* Ru substituting for Cu at the coincidence interface of Al-terminated θ-CuAl2(001) with TiN(001), one solute atom per 0.72 nm², matched at 1:4 surface cells, rotated by 0°, TiN strained by 0.3% and 0.3%: RPBE (remark: not checked against measurements; an idealized interface, with no sites tried inside the TiN) energy change on moving the solute from a substitutional site in bulk CuAl2 to the most stable segregation site -0.75 eV
* Ni_Al at the (211) twin boundary in θ-CuAl2, 1 solute atom per 0.74 nm²: RPBE (remark: not checked against measurements) energy change on moving the solute from a substitutional site in bulk CuAl2 to the most stable segregation site -0.71 eV
* Zn substituting for Al at the coincidence interface of Al-terminated θ-CuAl2(001) with two sheets of graphene, 1 solute per 1.08 nm², 3:20 surface-cell coincidence, twist 15°, graphene strain 3.5% and -0.4%: r2SCAN+rVV10 (remark: not checked against measurements; an idealized interface, with no sites tried inside the graphene) energy change on moving the solute from a substitutional site in bulk CuAl2 to the most stable segregation site -0.20 eV
* W in place of Al at the coincident-lattice interface between the Al-terminated (001) face of θ-CuAl2 and the Ta-terminated (0001) face of WC-type TaN, 1.08 nm² of interface per solute atom, surface cell ratio 3:15, relative rotation 15°, residual TaN strain 0.1% / -3.7%: DFT-r2SCAN (remark: not checked against measurements; an idealized interface, with no sites tried inside the TaN) energy change on moving the solute from a substitutional site in bulk CuAl2 to the most stable segregation site -0.88 eV